Calculated properties

CH$_{3}$CHOH adsorbed on the MeCp-precovered Rh(111) surface (1.9 MeCp/nm²) (surface cell area 1.57 nm²) was studied in rev-vdW-DF2, where its nearest-neighbour C_ads–Rh_surf distance equals 2.07 angstrom, its nearest-neighbour O_ads–Rh_surf distance equals 2.36 angstrom, its maximum C–H bond distance in the adsorbate equals 1.11 angstrom, its internal C-C bond length of the adsorbate equals 1.51 angstrom, its d(C–O) in the adsorbate equals 1.46 angstrom and its d(O–H) in the adsorbate equals 0.99 angstrom.